Computed values

According to DD-r2SCAN, an O-vacancy complex (O_C–v_C) in carbon in Fd-3m (N↑ − N↓ equivalent to 2 μB at q = 0 and 3 μB at q = -1) (remark: the spin is unsure; such values missed their lab check) has an Eem for electron capture at q = 0 (vertical, if radiative) of 1.17 eV, a vertical absorption energy for exciting an electron from the defect at charge -1 to the conduction band of 3.62 eV, a vertical optical emission energy, defect to valence band, charge -1 before capture of 1.97 eV and a vertical hole photoionization energy of the defect in charge state 0 of 4.41 eV. At the DD-r2SCAN level, a vacancy–H defect pair (v_Hf–H_i) in m-hafnium oxide (N↑ − N↓ equivalent to 1 μB at q = 0 and 0 μB at q = -1) (remark: the host also self-traps holes; such values missed their lab check) shows a vertical optical emission energy, defect to valence band, charge -1 before capture of 0.66 eV and a vertical hole photoionization energy of the defect in charge state 0 of 3.81 eV. At the DD-r2SCAN level, Pd on Ti's site in rutile TiO2 in P42/mnm (net spin 0 μB at charge 0 and 1 μB at charge -1) (remark: depends on the cell's size; the host also self-traps holes; such values missed their lab check) shows a vertical optical emission energy, defect to valence band, charge -1 before capture of 0.91 eV and a vertical hole photoionization energy of the defect in charge state 0 of 2.77 eV. According to r²SCAN, a La-for-Zr substitution (La_Zr) in ordered Hf0.5Zr0.5O2 in Pc (N↑ − N↓ equivalent to 2 μB at q = +1 and 1 μB at q = 0) (remark: the same atoms are lower as another defect; one charge would lose its carrier to a band; such energies were too low in their lab check) has an Eem for electron capture at q = +1 (vertical, if radiative) of 3.62 eV. At the DD-r2SCAN level, a Ge–Hf defect pair (Ge_Si–Hf_Si) in beta-silicon nitride (μ_tot(q = -1) = 1 μB, μ_tot(q = -2) = 0 μB, q = -1 in a metastable atomic configuration) (remark: it has rearranged away from the named sites; one charge is never the lowest (negative U); such values missed their lab check) shows an Eem for electron capture at q = -1 (vertical, if radiative) of 1.93 eV, a vertical absorption energy for exciting an electron from the defect at charge -2 to the conduction band of 4.90 eV, a vertical optical emission energy, defect to valence band, charge -2 before capture of 2.05 eV and a vertical hole photoionization energy of the defect in charge state -1 of 5.02 eV. At the DD-r2SCAN level, Bi on Si's site next to interstitial Si in diamond cubic Si in Fd-3m (net spin 1 μB at charge +2 and 0 μB at charge +1, in a metastable form at charge +1) (remark: one charge is never the lowest (negative U); it has rearranged away from the named sites; the pair isn't bound at some charges; such values missed their lab check) shows an Eem for electron capture at q = +2 (vertical, if radiative) of 0.55 eV, a vertical absorption energy for exciting an electron from the defect at charge +1 to the conduction band of 1.03 eV, a vertical optical emission energy, defect to valence band, charge +1 before capture of 0.12 eV and a vertical hole photoionization energy of the defect in charge state +2 of 0.60 eV. According to DD-r2SCAN, a Bi-for-Y substitution (Bi_Y) in cubic yttrium oxide (yttrium site having 6 oxygen neighbours, mean distance 2.28 Å, excess of spin-up over spin-down worth 0 μB at charge -2 and 1 μB at charge -3, charge -3 relaxed to a metastable form) (remark: one charge is never the lowest (negative U); the host also self-traps holes; such values missed their lab check) has a vertical optical emission energy, defect to valence band, charge -3 before capture of 4.75 eV. At the HISS level, a Mn-for-Al substitution (Mn_Al) in α-alumina (N↑ − N↓ equivalent to 4 μB at q = 0 and 5 μB at q = -1) (remark: such values missed their lab check) shows an Eem for electron capture at q = 0 (vertical, if radiative) of 3.37 eV, a vertical absorption energy for exciting an electron from the defect at charge -1 to the conduction band of 6.94 eV, a vertical optical emission energy, defect to valence band, charge -1 before capture of 2.50 eV and a vertical hole photoionization energy of the defect in charge state 0 of 6.07 eV.